Calculated properties

Mo_4 on fully CH3-terminated Si(111) (one CH3 on each top Si atom), putative global minimum, unreacted with the surface by DFT (PBEsol) (remark: the same calculation in r2SCAN+rVV10 missed its lab check; rests on an intact structure that is metastable against reacting with the surface) -> energy per atom relative to the bulk metal 3.82 eV, binding energy per atom against free atoms (positive if bound) 3.29 eV, energy to split into adsorbed clusters of 2 and 2 atoms 3.50 eV
aminated m-HfO2(001) with 3.8 bridging NH2/nm² and 3.8 bridging OH/nm², surface Hf atom (bonded to 5 O and N, and to N of the adsorbate; 1.2 Å below the adsorbate-free surface's top heavy atom) beside intact adsorbed aniline, θ = 0.95 nm⁻² by r2SCAN ΔSCF on r2SCAN+rVV10 geometries (remark: its lab check passed, but had no case like this; the surface is metastable, as it has a lower form; less sure for a transition metal in a compound) -> core-level Hf 4f7/2 binding-energy shift (relative to the substrate's own line) -0.23 eV, initial-state part of the Hf 4f7/2 shift (relative to the substrate's own line) -0.30 eV, final-state (screening) part of the Hf 4f7/2 shift (relative to the substrate's own line) 0.07 eV
amorphous In-Ga-Zn oxide (In:Ga:Zn = 5:1:6), O atom (bonded to 1 In and 3 Zn; 2.86 Å from the defect) at interstitial H (charge -1; as a hydroxyl; nearest metals Zn at 2.3 Å, Zn at 2.3 Å, Zn at 2.5 Å, In at 2.6 Å and Ga at 2.7 Å) by HSE06 on r2SCAN geometries (remark: such values missed their lab check; a learned potential made the glass; it may ionize in a larger cell; metals trap two of the electrons, and in HSE06 such forms are almost never as stable as charge +1; includes a lasting rearrangement of the glass) -> quadrupole coupling C_Q of ¹⁷O -3.01 MHz
α-cristobalite SiO2(101) with 4.9 single silanols per nm², etch step (*O)2SiCl2 + HF(g) → (*O)SiCl2F + *OH (HF breaking the Si-O back bond; once the site has reacted with 1 HCl), 1.63 nm² cell by rev-vdW-DF2//r2SCAN+rVV10 (remark: not checked against measurements) -> adsorption energy before reaction (negative if bound) -0.59 eV, reaction energy (from the separated reactants to the product) 0.02 eV, reaction energy (from the separated reactants to the product, at the best site found) -0.48 eV
rutile TiO2 with 2 Al for Ti and 1 O vacancy in 8 formula units, lowest arrangement found, (101) film at -1% biaxial strain, space group P1, the ideal rutile cell's axes by PBEsol on r2SCAN+rVV10 geometries (remark: not checked against measurements) -> mean Born effective charge of O along a -2.58 e, mean Born effective charge of O along b -2.56 e, mean Born effective charge of O along c -3.02 e
reduced-density amorphous InGaZnO4 (ρ = 5.24 g cm⁻³), O atom (bonded to 1 In, 1 Ga and 2 Zn at 1.94 to 2.22 Å), sample 1, generated by quenching, no defect introduced by LAK on r2SCAN geometries (remark: such values missed their lab check; a learned potential made the glass; the sign means little, as η is near 1) -> quadrupole coupling C_Q of ¹⁷O 2.52 MHz
the gas-phase reaction Al(CH3CH(CH3)O)(CH3)2 + Si(OH)3(Si(OH)3) → Al(Si(OH)3)(CH3)2 + Si(OH)3(OCH(CH3)2), second reactant: a molecular model of an oxygen vacancy, which is an Si-Si bond; surface modeled: silica by PW6B95-D3(BJ)//ωB97X-D3(BJ) (remark: not checked against measurements; another of the model's groups binds in the highest saddle, which may lie too low) -> transition-state enthalpy at 298 K (relative to the separated reactants, singlet path, step 1 of 2) -44.6 kJ/mol
wurtzite AlN (P63mc), N on Al's site, charge -2, spin 1, about Cs symmetry, nucleus: Al with 4 N at 1.88 to 1.90 Å, 5.41 Å from the atom with the most spin, mean of 2 alike by r2SCAN on HSE06 geometries -> net spin on the atom (in its Voronoi cell) 0.003 electrons
aqueous silicon–carbon bond hydrolysis facilitated by 1,2-diaminoethane in the SiF3–CH3 cluster representing a low-κ organosilicate, 1 M etchant, 3 more waters treated explicitly, associative channel by r2SCAN-D4/SMD//B3LYP-D4 (remark: this method missed its lab check; in ωB97M-V/SMD it lies below a neighboring minimum, so is no barrier from that side) -> Gibbs energy of the first transition state relative to the separated reactants (Si-O forms and H transfer, 25 °C) 30.3 kJ/mol
gas-phase reaction Ni2Cl4 → 2 NiCl2 by ωB97M-V//PBE0-D3(BJ) (remark: not checked against measurements; spin-contaminated; a ground state's spin is unsure) -> dissociation enthalpy at 298 K 129.8 kJ/mol
the gas-phase dissociation Hthd → (CH3)3CCCHC(O)C(CH3)3 + OH, parent molecule: 2,2,6,6-tetramethyl-3,5-heptanedione (enol) by ωB97M-V//ωB97X-D3(BJ) (remark: not checked against measurements) -> bond dissociation energy at 0 K 5.18 eV
interstitial O in amorphous In-Ga-Zn-O with an In:Ga:Zn atomic ratio of 4:1:1, peroxide site, bond lengths at q = 0: O(1)–Zn 2.04 Å, O(1)–In 2.20 and 2.46 Å, O(2)–In 2.10 and 2.35 Å by HSE06 hybrid DFT (remark: a learned potential made the glass; not checked against measurements, and a related check on crystals missed; one site in one model) -> transition level above valence band (0/-2) 1.37 eV